Calculated properties

| Compound | Symmetry | Method | Enthalpy of formation [eV/atom] |
|---|---|---|---|
| Ag4Pd2Ca | I4/mmm | r²SCAN | -0.24 |
| CaLi4As2 | R-3m | r²SCAN | -0.99 |
| AgPt2La5 | I4/mcm | r²SCAN | -0.72 |
| In2AgBaGe | Imm2 | r²SCAN | -0.43 |